DFT results

PBE0-D3(BJ)/SMD//B3LYP-D4 gives the aqueous-phase oxidation of Si(OH)3-SiH2OH (a model cluster for silicon) by HO2⁻ at the Si-Si bond (reactants plus 3 explicit H2O, etchant conc. 1 M, multistep oxidative route) (remark: this method missed its lab check; the change with temperature is unreliable; rough, as its top isn't a saddle) a log10 of the Eyring rate constant per bond (s⁻¹) at 80 °C and 1 M etchant of 8.1.
LC-ωPBE-D3(BJ)/SMD//B3LYP-D4 gives the aqueous cleavage of the Sn-O bond of Sn(OH)3-OGa(OH)2(H2O) (a cluster model of an oxide of In, Ga, Zn or Sn, such as IGZO or ITO) by H3PO4 (pathway with the entering group first bound to the metal, at 1 M etchant with 3 more explicit waters) (remark: this method missed its lab check; the change with temperature is unreliable; rough, as its top isn't a saddle; the metal has fewer neighbors than in many solids, so may react far more easily than its film; the metal may hold too few waters; ωB97M-V's barriers on metals are below measured ones; forms with a further bridge, which can be much lower, were left out) a log10 of the Eyring rate constant per bond (s⁻¹) at 80 °C and 1 M etchant of 4.3 and a log10 of the Eyring rate constant per bond (s⁻¹) at 160 °C and 1 M etchant of 5.9.
LC-ωPBE-D3(BJ)/SMD//B3LYP-D4 predicts that the aqueous cleavage of the Si-O bond of Si(OH)-O at a bridgehead of the cage Si(OSiH2O)3SiH (a cluster model of SiO2) by OH⁻ (microsolvated by 3 extra waters, 1 mol/L etchant, associative route) (remark: this method missed its lab check; the change with temperature is unreliable) has a log10 of the Eyring rate constant per bond (s⁻¹) at 80 °C and 1 M etchant of 3.4.
LC-ωPBE-D3(BJ)/SMD//B3LYP-D4 predicts that the splitting by F⁻, with water as the solvent, of the Zr–N bond in the Zr(OH)3-NHZr(OH)3 cluster used to model the oxidised surface of a nitride of zirconium (pathway with the entering group first bound to the metal, at 1 M etchant with 3 more explicit waters) (remark: this method missed its lab check; the change with temperature is unreliable; the metal has fewer neighbors than in many solids, so may react far more easily than its film; the metal may hold too few waters; ωB97M-V's barriers on metals are below measured ones; forms with a further bridge, which can be much lower, were left out) has a log10 of the Eyring rate constant per bond (s⁻¹) at 80 °C and 1 M etchant of 3.8.
PBE0-D3(BJ)/SMD//B3LYP-D4 gives the aqueous cleavage of the In-O bond of In(OH)2(H2O)-OSn(OH)3 (a cluster model of an oxide of In, Ga, Zn or Sn, such as IGZO or ITO) by H2O2 (keeping its O-O bond) (pathway with the entering group first bound to the metal, at 1 M etchant with 3 more explicit waters) (remark: this method missed its lab check; the change with temperature is unreliable; the metal has fewer neighbors than in many solids, so may react far more easily than its film; the metal may hold too few waters; ωB97M-V's barriers on metals are below measured ones; forms with a further bridge, which can be much lower, were left out) a log10 of the Eyring rate constant per bond (s⁻¹) at 80 °C and 1 M etchant of 7.5.
ωB97M-V/C-PCM//B3LYP-D4 gives Si–O bond cleavage in SiH2(OH)–OSiH3 (hydrogen silsesquioxane cluster model) by HF with H3O⁺ in aqueous solution (associative route in 1 M pre-associated etchant with 3 extra explicit solvent waters) (remark: this method missed its lab check; the change with temperature is unreliable) a lg(k/s⁻¹) per bond from Eyring theory at 80 °C and c(preassociated etchant) = 1 mol/L of 1.7.
ωB97M-V/C-PCM//B3LYP-D4 gives the aqueous-phase hydrolysis of the In-As linkage by H3O⁺ in the InCl2(H2O)-AsH2 cluster representing InAs (3 additional explicit water molecules, 1 M etchant, hydrolysis) (remark: this method missed its lab check; the change with temperature is unreliable; the metal has fewer neighbors than in many solids, so may react far more easily than its film; the metal may hold too few waters; ωB97M-V's barriers on metals are below measured ones) a log10 of the Eyring rate constant per bond (s⁻¹) at 80 °C and 1 M etchant of -2.3 and a log10 of the Eyring rate constant per bond (s⁻¹) at 160 °C and 1 M etchant of -1.4.
LC-ωPBE-D3(BJ)/SMD//B3LYP-D4 gives the aqueous cleavage of the Si-Ge bond of SiH2(GeH3)-GeH3 (a cluster model of SiGe) by HCl (3 further explicit waters, etchant at 1 mol/L, its parts already together, direct path with no adduct) (remark: this method missed its lab check; the change with temperature is unreliable; rough, as its top isn't a saddle; ωB97M-V's barriers for Ge and SiGe are far above those from measured etch rates) a lg(k/s⁻¹) per bond from Eyring theory at 80 °C and c(preassociated etchant) = 1 mol/L of -6.4.